First-principles data

According to r²SCAN, Cu substituting for Rh in TiVRhGa (No. 216) (1 in every 8 substituted) has a net spin moment of the cell of 26 μB and a largest spin moment on one atom of 2.486 μB.
According to r²SCAN, Ba substituting for K in Rb2KNbO4 (I-42m) (1 in 4) (remark: doubtful) has a net spin moment of the cell of 0.185 μB and a largest spin moment on one atom of 0.018 μB.
According to GGA-PBEsol, Gd6AsO8 (Cm) (far pair) has a net spin moment of the cell of 84 μB and a largest spin moment on one atom of 6.853 μB.
At the r²SCAN level, the neutral Mn self-interstitial in Na2CdMnCl6 (No. 146) (30-atom supercell) shows a net spin moment of the cell of 20 μB and a largest spin moment on one atom of 4.526 μB.
At the r²SCAN level, neutral antisite Y on the Sb sublattice in YPb2SbO6 (No. 12) (40-atom supercell) shows a net spin moment of the cell of 2 μB and a largest spin moment on one atom of 0.329 μB.
According to PBEsol+SOC, Nb substituting for Ti in TiCo2Al2 (I4/mmm) (1 in 5) has a net spin moment of the cell of 12.94 μB, a largest spin moment on one atom of 1.295 μB and a largest orbital moment on one atom, in size of 0.045 μB.
According to GGA-PBEsol, Mg substituting for Ge in tetragonal GeO2 (1 in every 8 substituted) (remark: doubtful: the moment doesn't fit the electron count, so bands are partly filled on this k-mesh) has a net spin moment of the cell of 0.904 μB and a largest spin moment on one atom of 0.103 μB.
According to LAK, N substituting for O (site 1 of 2) in LiGaMn2O6 (No. 146) (8.33% N-doped) (remark: doubtful) has a net spin moment of the cell of 11 μB and a largest spin moment on one atom of 2.901 μB.
According to BEEF-vdW, Bi substituting for Te (next to 3 Ca, 1 Pb and 2 Sr) in SrCa2PbTe4 (P2/m) (1 in 16) has a net spin moment of the cell of 0.999 μB and a largest spin moment on one atom of 0.278 μB.
According to r²SCAN, O substituting for Cl in rock-salt KCl (Fm-3m) (25% O) has a net spin moment of the cell of 1 μB.
According to DFT-LDA, As substituting for Se (next to 2 Pt and 1 Zr) in HfZr2PtSe8 (No. 10) (1 in every 16 substituted) (remark: doubtful) has a net spin moment of the cell of 0.245 μB and a largest spin moment on one atom of 0.091 μB.
According to SOGGA11, Cd substituting for Cu in Rb2Cu2TiS4 (No. 132) (1 in every 8 substituted) (remark: doubtful: the moment doesn't fit the electron count, so bands are partly filled on this k-mesh) has a net spin moment of the cell of 0.896 μB and a largest spin moment on one atom of 0.292 μB.
At the vdW-DF-C09 level, Hf substituting for vanadium in Ag2VPO6 (No. 12) (1 in every 4 substituted) shows a net spin moment of the cell of 0.997 μB and a largest spin moment on one atom of 0.292 μB.
According to r²SCAN, a neutral K vacancy (site 2 of 2) in K3InCl6 (R-3) (30-atom cell) has a net spin moment of the cell of 1 μB and a largest spin moment on one atom of 0.141 μB.
At the HLE17 level, Sb substituting for Te (site 3 of 4) in MgCd5Se2Te4 (No. 156) (1 in every 12 substituted) (remark: doubtful: the moment doesn't fit the electron count, so bands are partly filled on this k-mesh) shows a net spin moment of the cell of 0.847 μB and a largest spin moment on one atom of 0.226 μB.
At the HISS level, a neutral Zn vacancy (6-fold site) in MgZn3Sn2O8 (Imm2) (28-atom cell) (remark: doubtful) shows a net spin moment of the cell of 2 μB.